formula  symmetry  system  method  result
Pd4Ag  C2/m, #12  Li(Pd) (next to 4 Ag and 8 Pd), substitution level 1/28  r2SCAN  DOS within ~0.4 eV of EF 1.271 states/eV per atom
Sc7Te  Cmcm, #63  S(Te), substitution level 1/4  r2SCAN  DOS within ~0.4 eV of EF 1.205 states/eV per atom
Mo3Ir  Pm-3n  Pb substituting for Ir, 12.5% Pb  r2SCAN  DOS within ~0.4 eV of EF 0.990 states/eV per atom
MgRh4Zn2In  P4/mmm, #123  Al(Mg), substitution level 1/4  r2SCAN+SOC  DOS within ~0.4 eV of EF 0.448 states/eV per atom
TaMn3Ni12  P4/mmm, #123  -  PBEsol  DOS within ~0.4 eV of EF 0.909 states/eV per atom; spin polarization near EF 20.19 %; GH 107.7 GPa; E_VRH 276.4 GPa; elastic constant C11 306.4 GPa; elastic constant C12 165.8 GPa
TiPtAl5  P4/mmm, #123  -  HSEsol  DOS within ~0.4 eV of EF 0.364 states/eV per atom
Zr5BSn3  P63/mcm, #193  -  HSE06  DOS within ~0.4 eV of EF 0.505 states/eV per atom
V13Cr3  Amm2, #38  neutral vanadium-on-Cr antisite (next to 1 Cr and 7 V), supercell size: 32 atoms  PBEsol  DOS within ~0.4 eV of EF 1.421 states/eV per atom
Au2Ag3  I4/mmm, #139  -  PBEsol  DOS within ~0.4 eV of EF 0.242 states/eV per atom
LaRhAsO  P4/nmm  Pb substituting for As, 1 in 8  HSE06  DOS within ~0.4 eV of EF 0.301 states/eV per atom
MgAg3In3  R-3, #148  -  PBEsol  DOS within ~0.4 eV of EF 0.262 states/eV per atom; GH 30.29 GPa; E_VRH 78.71 GPa; elastic constant C11 87.35 GPa; elastic constant C12 46.05 GPa; elastic constant C13 40.77 GPa
Zr2PdSi2  Immm, #71  -  r2SCAN  DOS within ~0.4 eV of EF 0.560 states/eV per atom